{"formula": "melt-quenched amorphous InGaZnO4 (quench rate 3 K/ps)", "case": "O atom (neighbours Ga at 1.82 Å (which has 4 O), Ga at 1.89 Å (4 O), In at 2.24 Å (6 O); 1.53 Å from the defect) at an O vacancy (charge +2; the missing O was bonded to 2 Ga and 1 Zn; nearest metals Ga at 1.9 Å, Ga at 2.0 Å, Zn at 2.7 Å, Zn at 2.8 Å and Zn at 3.2 Å)", "xc": "HSE06 ΔSCF on r²SCAN geometries", "remark": "not checked against measurements; a learned potential made the glass; without the cell's charged background, about 0.2 eV higher per unit of positive charge", "core-level O 1s binding-energy shift (relative to its element's mean in the defect-free film) [eV]": 0.64}